We ran ωB97X-D3(BJ) on the TS for gas-phase protolytic ligand exchange between AlH(CH3)2 and CH3CH(CH3)OH forming Al(CH3CH(CH3)O)(CH3)2 with release of H2 (singlet path) and found that its bond-breaking Al···H distance is 1.81 Å, its Mayer bond order of the scissile aluminum–hydrogen bond is 0.51, its bond-breaking H···O distance is 1.23 Å, its Mayer bond order of the scissile hydrogen–oxygen bond is 0.38, its incipient Al–O bond distance is 1.87 Å and its Mayer bond order of the forming Al-O bond is 0.66.

When the band of the Si-H stretch of SiH3 bonded to Si (one mode per cell) at the reacting site after the step Si2H6(g) → Si2H5* + H* (at two neighbouring top atoms (bare Si and bare Si)) on Si(111) surface with all other sites capped by H (1.2 nm² cell) is calculated with r2SCAN+rVV10 (remark: the product may have lower forms), the d_avg of the bonds involved in the stretching mode is 1.484 Å and the longitudinal interatomic force constant (Cartesian IFC) of the bond is 16.7 eV/Å².